[MS0] NbZn2Ga (space group P4/mmm), Al incorporated on the Ga sublattice (Al_Ga), 1 in 8: DOS within ~0.4 eV of E_F = 0.218 states/eV per atom